Crystal & Symmetry & Case & Theory & Remark & Result \\
\hline
IrO2 & P42/mnm & F trapped at a vacancy of Ir, F next to 2 Ir and 1 O, host O displaced off the lattice sites & RPBE on rescaled r²SCAN geometries & not checked against measurements & binding energy Eb between the vacancy and the F interstitial (zero-point vibrations omitted, positive if binding is favourable) 1.24 eV; trapping energy of interstitial fluorine at the vacancy (positive if trapping is favourable, including r2SCAN zero-point energy) 1.25 eV \\
Ta2N (tantalum heminitride) & No. 162 & F bound to the N vacancy, lowest-energy N site, F coordinated by 4 Ta and 2 N & DFT (r2SCAN) & not checked against measurements; includes the vacancy's move to another kind of site & binding energy Eb between the vacancy and the F interstitial (zero-point vibrations omitted, positive if binding is favourable) 0.90 eV; vacancy trapping energy of interstitial fluorine with zero-point correction (positive when trapping is favorable) 0.90 eV \\
NiAl (nickel monoaluminide) & No. 221 & F bound to the Ni vacancy, F in 2-fold Al coordination & r²SCAN+rVV10 on rescaled r²SCAN geometries & not checked against measurements & binding energy Eb between the vacancy and the F interstitial (zero-point vibrations omitted, positive if binding is favourable) 2.06 eV; trapping energy of interstitial fluorine at the vacancy (positive if trapping is favourable, including r2SCAN zero-point energy) 2.08 eV \\